Calculated properties

amorphous form of InGaZnO<sub>4</sub>, Zn atom (bonded to 6 O; to 5 O without the defect; 3.12 Å from the defect) at an O vacancy holding one H (charge -1; as H on metal; the missing O was bonded to 1 In, 1 Ga and 2 Zn; nearest metals Zn at 1.9 Å, Zn at 2.1 Å, In at 2.7 Å, Ga at 2.7 Å and Zn at 3.1 Å) / r2SCAN meta-GGA (remark: such values missed their lab check; a learned potential made the glass; metals trap two of the electrons, and in HSE06 such forms are almost never as stable as charge +1) / quadrupole coupling C_Q of ⁶⁷Zn: -11.5 MHz / field-gradient asymmetry η: 0.46